When Ge1 Pt4 Sc2 Si1 (Amm2, no. 38) is calculated with r2SCAN meta-GGA, the resistivity × MFP, worst axis is 36.8 ×10⁻¹⁶ Ω m².
When Cu4GaAl (C2/m) is calculated with r2SCAN meta-GGA, the resistivity × MFP, worst axis is 11.6 ×10⁻¹⁶ Ω m².
We ran r2SCAN meta-GGA on Ti3Fe4Ge2Si2 (Immm) and found that its resistivity × MFP, worst axis is 76.1 ×10⁻¹⁶ Ω m² and its spin polarization of the current is 1 %.
We ran r2SCAN meta-GGA on Ni12AlB5 (Immm) and found that its resistivity × MFP, worst axis is 21.8 ×10⁻¹⁶ Ω m².
We ran r2SCAN meta-GGA on Ir5 La1 P2 (Immm, no. 71) and found that its resistivity × MFP, worst axis is 29.4 ×10⁻¹⁶ Ω m².
We ran r2SCAN meta-GGA on In5 Sn1 Y2 (Pbam, no. 55) and found that its resistivity × MFP, worst axis is 16.9 ×10⁻¹⁶ Ω m².
We ran r2SCAN meta-GGA on Au1 Cu1 Ga2 Hf2 (P3m1, no. 156) and found that its resistivity × MFP, worst axis is 49.6 ×10⁻¹⁶ Ω m².
We ran r2SCAN meta-GGA on In6 Pd5 (Immm, no. 71) and found that its resistivity × MFP, worst axis is 18.9 ×10⁻¹⁶ Ω m².
When MgCrRh4In2 (P4/mmm) is calculated with r2SCAN meta-GGA, the resistivity × MFP, worst axis is 25.9 ×10⁻¹⁶ Ω m².
When Ge1 Hf2 Ni9 (P4/mmm, no. 123) is calculated with r2SCAN meta-GGA, the resistivity × MFP, worst axis is 85.3 ×10⁻¹⁶ Ω m².
We ran r2SCAN meta-GGA on Cu6 Ga6 Mg1 (Immm, no. 71) and found that its resistivity × MFP, worst axis is 13.3 ×10⁻¹⁶ Ω m².
When La2 O1 Pt2 Sc2 (I4/mmm, no. 139) is calculated with r2SCAN meta-GGA, the resistivity × MFP, worst axis is 17.2 ×10⁻¹⁶ Ω m².
When Al1 Ga1 Nb1 (Cmcm, no. 63) is calculated with r2SCAN meta-GGA, the resistivity × MFP, worst axis is 30.3 ×10⁻¹⁶ Ω m².
When Mo1 Se4 Ti4 (I4/m, no. 87) is calculated with r2SCAN meta-GGA, the resistivity × MFP, worst axis is 29.6 ×10⁻¹⁶ Ω m².
We ran r2SCAN meta-GGA on Au9 Ba3 Sn2 (Immm, no. 71) and found that its resistivity × MFP, worst axis is 31.1 ×10⁻¹⁶ Ω m².
When La4Mg (I4/mmm) is calculated with r2SCAN meta-GGA, the resistivity × MFP, worst axis is 34.5 ×10⁻¹⁶ Ω m² and the spin polarization of the current is -11 %.
We ran r2SCAN+rVV10 on As1 Ba2 Cu2 Sb1 (P-6m2, no. 187) and found that its resistivity × MFP, worst axis is 289 ×10⁻¹⁶ Ω m².
We ran r2SCAN meta-GGA on Ca2Ir3AlSi4 (P-4m2) and found that its resistivity × MFP, worst axis is 32.7 ×10⁻¹⁶ Ω m².
When Cu9 Sc1 Sn2 (R-3m, no. 166) is calculated with r2SCAN meta-GGA, the resistivity × MFP, worst axis is 13.4 ×10⁻¹⁶ Ω m².
When Au1 Pt3 Sn6 (R-3m, no. 166) is calculated with r2SCAN meta-GGA, the resistivity × MFP, worst axis is 35.7 ×10⁻¹⁶ Ω m².
When CuGa5 (Cmmm) is calculated with r2SCAN meta-GGA, the resistivity × MFP, worst axis is 10.6 ×10⁻¹⁶ Ω m².
When Sn1 Ti5 (Cmmm, no. 65) is calculated with r2SCAN meta-GGA, the resistivity × MFP, worst axis is 50.4 ×10⁻¹⁶ Ω m².
We ran r2SCAN meta-GGA on Rh1 Sc2 Y1 (Pnma, no. 62) and found that its resistivity × MFP, worst axis is 31.6 ×10⁻¹⁶ Ω m² and its spin polarization of the current is -5 %.
When Bi2 La1 Rh2 (P4/nmm, no. 129) is calculated with r2SCAN meta-GGA, the resistivity × MFP, worst axis is 29.9 ×10⁻¹⁶ Ω m² and the spin polarization of the current is 19 %.